Computed values

DFT (r2SCAN) gives a (010) slab of HfSrO$_{3}$ (No. 63) (Sr$_{2}$O$_{2}$-terminated, with O beneath, from the bulk band edges) an electron affinity of -0.16 eV.